Calculated properties

1. Ba1 Se2 Zn1 (Pnma): r2SCAN+rVV10 incompressibility 42 GPa